formula	space group	theory	bulk modulus [GPa]
hexagonal manganese aluminum silicide (MnAl2Si)	P6_3/mmc, #194	r2SCAN meta-GGA	132
Tl3VS4	I-43m	r²SCAN+rVV10	30
rhombohedral Y8P3NS4	R-3m, #166	r2SCAN meta-GGA	98
orthorhombic BaMn3P3O12	Imma, #74	r²SCAN+U	104
trigonal yttrium silver sulfide (YAgS2)	P3m1, #156	r2SCAN meta-GGA	66
hexagonal intermetallic LaPdPtGa	P-6m2, #187	r2SCAN meta-GGA	103
rhombohedral potassium hexafluoroosmate(V)	R-3, #148	r2SCAN meta-GGA	20
orthorhombic intermetallic La3Mg2Au3Sn	Amm2, #38	r2SCAN meta-GGA	67
orthorhombic intermetallic ScMoNi6	Pmm2, #25	r2SCAN meta-GGA	201
orthorhombic magnesium nickel tin oxide (MgNiSnO4)	Imma, #74	r²SCAN+U	158
Zn2GeAs3	Cc	r2SCAN meta-GGA	67
Zr3NiRhIrAl3	P-6	r2SCAN meta-GGA	161
tetragonal intermetallic Ti5PtZn4	P4/mmm, #123	r2SCAN meta-GGA	130
Sc5Nb	Cmmm	r2SCAN meta-GGA	64
hexagonal intermetallic Zr2Cu3Zn	P6_3/mmc, #194	r2SCAN meta-GGA	117
Cu3InS4	I-42m	r2SCAN meta-GGA	82